First-principles data

triclinic AuAgLi2P4 (space group P1, triclinic), (1+1) SL by PBEsol -> mean nearest-neighbour (NN) distance of silver for a coordination number of 2 2.414 Å